Computed values

harmonic transition-state theory on RPBE//rev-vdW-DF2 run on the reaction Ru(EtCp)(dmpd)* → Ru(CH3C(CH)CHC(CH2)CH3)(EtCp)* + H* on Ru(0001) precovered with 1.3 dmpd per nm², 1.59 nm² cell, dmpd: 2,4-dimethylpentadienyl (remark: may be too fast, as any rise to the separated fragments isn't counted; the reactant is unbound in this method, so this means little) finished: log10 of the rate constant of the forward reaction in s⁻¹ at 200 °C = -4.4, log10 of the rate constant of the forward reaction in s⁻¹ at 300 °C = -1.4, log10 of the rate constant of the forward reaction in s⁻¹ at 400 °C = 0.6
harmonic transition-state theory on RPBE//rev-vdW-DF2 run on CCHCHCHCCHO(a) → CCCHCHCCHO(a) + H(a) on the Mo(111) facet finished: log10 of the rate constant of the forward reaction in s⁻¹ at 200 °C = 10.9, log10 of the rate constant of the forward reaction in s⁻¹ at 300 °C = 11.2, log10 of the rate constant of the forward reaction in s⁻¹ at 400 °C = 11.5, common logarithm of the rate constant of the back reaction in s⁻¹ per site, at 300 °C and unit coverages = 5.2